DFT results

- 4H-carborundum (P6_3mc), N-N pair (N_i–N_i), 4H polytype, charge 0, on the C site with 4 Si at 1.89 Å, atom: Si with 2 N at 1.65 to 1.70 Å and 2 C at 1.79 to 1.82 Å, 1.7 Å from the defect: HSE06 ΔSCF on r2SCAN geometries (remark: such values missed their lab check; the frozen core may make Si's shifts 10 to 20% too large) core-level Si 2p binding-energy shift (relative to the same site in the perfect crystal) -0.26 eV, core-level Si 2p binding-energy shift (relative to the mean over Si's sites in the perfect crystal) -0.24 eV
- alpha-quartz silicon dioxide, F interstitial, charge +1, atom: Si with 4 O at 1.58 to 1.79 Å, 2.6 Å from the defect: PBEsol ΔSCF on r2SCAN geometries (remark: such values missed their lab check; metastable, as the same atoms form a lower defect; a lower, rearranged state exists; the frozen core may make Si's shifts 10 to 20% too large) core-level Si 2p binding-energy shift (relative to the perfect crystal) 1.73 eV